Computed values

DD-PBE0 on HSE06 geometries run on Al1 N1, Sc_Al-v_Al, charge -1, spin 1, about Cs symmetry, nucleus: Al with 4 N at 1.87 to 1.89 Å, 1.87 Å from the atom with the most spin, mean of 2 alike (remark: the isotropic part lacks core polarization) finished: ²⁷Al isotropic hyperfine coupling constant = -14.5 MHz, ²⁷Al dipolar hyperfine coupling b (A∥ = a_iso + 2b) = 0.52 MHz